Simulation summary

TaNi5 [F-43m, No. 216], +2.4% axial strain in the [111] direction; HSEsol; average volume per atom: 11.3 Å³/atom
ordered In0.25Ga0.25Al0.5Sb [P-4m2, No. 115]; r²SCAN; average volume per atom: 30.7 Å³/atom
CdZn3SSe3 [P3m1]; PET-MAD-S 1.6 (machine-learned potential); average volume per atom: 23.3 Å³/atom
Al4NP2As [Pmm2, No. 25]; LDA; average volume per atom: 17.5 Å³/atom
MoVN [P3m1]; WC; average volume per atom: 11.3 Å³/atom
ordered Mg0.5Cd0.5GeP2 [I-4, No. 82]; LDA; average volume per atom: 21.5 Å³/atom
ordered K0.2Na0.8I [R-3m, No. 166]; HSE; average volume per atom: 36.2 Å³/atom
ordered Ba0.5Sr0.5Au2 [Immm, No. 71]; GGA-PBEsol; average volume per atom: 25.9 Å³/atom
ordered Rb2Se0.5Te0.5 [P4/mmm, No. 123]; LDA; average volume per atom: 43.3 Å³/atom
Rb3ClBr2 [P-3m1, No. 164]; PBEsol+SOC; average volume per atom: 38.3 Å³/atom
Mg6RhIn2 [P-62m]; r²SCAN; average volume per atom: 20.7 Å³/atom
ScMo5 [C2/m, No. 12], at p = 12 GPa; HSE; average volume per atom: 15.3 Å³/atom